Calculated properties

crystal; symmetry; system; functional; result
ordered K2LiAl0.5Ga0.5P2; I222; -; HSE06; maximum first-shell bond length around gallium 2.438 angstrom
Ga2AlN2P; Imm2; +0.5% biaxial strain in the (010) plane; r2SCAN; "maximum first-shell bond length around gallium 2.035 angstrom; lattice strain perpendicular to the (010) planes -0.262 %"
LaZn2GaAl; Imm2; at 2 GPa; r2SCAN; "maximum first-shell bond length around gallium 2.588 angstrom; (V − V_0)/V_0 -2.350 %"
ordered Ga2Si0.75Ge0.25O; C2; +3% biaxial strain in the (100) plane; r2SCAN; "maximum first-shell bond length around gallium 2.188 angstrom; lattice strain perpendicular to the (100) planes -1.913 %"
LaPtPd2Ga2; Cmmm; -; r2SCAN; maximum first-shell bond length around gallium 2.579 angstrom
SrLaGa8; C2/m; +1% biaxial strain in the (001) plane; r2SCAN; maximum first-shell bond length around gallium 2.635 angstrom
ordered GaP0.25As0.25Sb0.5; Amm2; at 1.5 GPa; HSE06; "maximum first-shell bond length around gallium 2.605 angstrom; (V − V_0)/V_0 -2.230 %"
GaAs5; Cc; at 2 GPa; rev-vdW-DF2; "maximum first-shell bond length around gallium 2.643 angstrom; (V − V_0)/V_0 -11.38 %"
FeCo6Ga3; P2_1/m; -3% uniaxial strain along [100]; PBEsol; "maximum first-shell bond length around gallium 2.883 angstrom; average transverse strain 1.071 %"
ordered Ga0.25Al0.75P0.5As0.5; Amm2; -0.8% biaxial strain in the (010) plane; HSE06; "maximum first-shell bond length around gallium 2.441 angstrom; lattice strain perpendicular to the (010) planes 0.484 %"
ordered Sc0.5In0.25Ga0.25N; Ima2; -; HSE06; maximum first-shell bond length around gallium 2.026 angstrom
ordered ScGa2Al0.5In0.5O6; C2; +2% uniaxial strain along [100]; r2SCAN; "maximum first-shell bond length around gallium 1.898 angstrom; average transverse strain -0.610 %"
ordered Zr5Cu2In0.5Ga0.5; Cmmm; at 5 GPa; r2SCAN; "maximum first-shell bond length around gallium 3.064 angstrom; (V − V_0)/V_0 -4.190 %"
ordered LaCuAl0.5In0.5Ga2; Pmm2; -1.5% biaxial strain in the (100) plane; r2SCAN; "maximum first-shell bond length around gallium 3.036 angstrom; lattice strain perpendicular to the (100) planes 0.909 %"
ZnGaNO; Pca2_1; -; r2SCAN; maximum first-shell bond length around gallium 1.934 angstrom
ordered NaGaSe0.5Te1.5; Fmm2; -; PBEsol; maximum first-shell bond length around gallium 2.651 angstrom